DFT results

[r²SCAN] Nb2Ru6B in Fm-3m: crystal density = 10.81 g/cm3, energy relative to competing phases = 6 meV atom⁻¹, energy of cohesion = 6.62 eV per atom, DOS at the Fermi level = 0.67 per eV per atom
[r²SCAN] Hf3Sc2Si3C in P63/mcm, No. 193: crystal density = 7.95 g/cm3, energy relative to competing phases = 35 meV atom⁻¹, energy of cohesion = 6.28 eV per atom, DOS at the Fermi level = 0.40 per eV per atom
[r²SCAN+rVV10] rock-salt PbTe: crystal density = 8.13 g/cm3, energy of cohesion = 3.29 eV per atom; vs measured: density 8.16 g/cm³ (given as specific gravity), cohesive energy 465 kJ/mol (heats of formation)
[r²SCAN+U] W2Cu3O9 in Pnma, No. 62: crystal density = 5.96 g/cm3, energy relative to competing phases = 49 meV atom⁻¹
[r²SCAN] Li2Ta2TeO9 in R3c: crystal density = 7.40 g/cm3, energy relative to competing phases = 7 meV atom⁻¹, energy of cohesion = 5.74 eV per atom
[r²SCAN] Ga2Al3BiSb3As in P1: crystal density = 5.10 g/cm3, energy relative to competing phases = 34 meV atom⁻¹, energy of cohesion = 3.18 eV per atom
[r²SCAN] Cu2Li5Si2 in P-3m1, No. 164: crystal density = 3.01 g/cm3, energy relative to competing phases = -19 meV atom⁻¹, energy of cohesion = 3.06 eV per atom, DOS at the Fermi level = 0.13 per eV per atom
[r²SCAN] Ga3Mg7Sb3S7 in Pmm2, No. 25: crystal density = 3.27 g/cm3, energy of cohesion = 3.60 eV per atom
[r²SCAN+U] Cr2MnO4 in Fd-3m, No. 227: crystal density = 4.91 g/cm3, energy relative to competing phases = -46 meV atom⁻¹; vs measured: density 4.9 g/cm³ (spinel, X-ray density)
[r²SCAN+U] PtFeKO4 in Pmmn, No. 59: crystal density = 5.78 g/cm3, energy relative to competing phases = -16 meV atom⁻¹
[r²SCAN] ScSr3As3 in Cmce, No. 64: crystal density = 4.11 g/cm3, energy relative to competing phases = 43 meV atom⁻¹, energy of cohesion = 3.97 eV per atom
[r²SCAN] double perovskite RuNiLa2O6: crystal density = 7.23 g/cm3, energy of cohesion = 6.10 eV per atom